First-principles data

[r²SCAN] tetragonal ScVRu2 (P4/mmm): absorptive part of the interband relative permittivity at 0.5 eV = 27, absorptive part of the interband relative permittivity at 0.75 eV = 28, absorptive part of the interband relative permittivity at 1 eV = 24, absorptive part of the interband relative permittivity at 1.25 eV = 23, absorptive part of the interband relative permittivity at 1.5 eV = 41, absorptive part of the interband relative permittivity at 2 eV = 40
[HSE] triclinic C38H34Br2P2Pd (P-1): calculated Eg^dir = 3.42 eV, calculated electronic band gap Eg with SOC included = 3.31 eV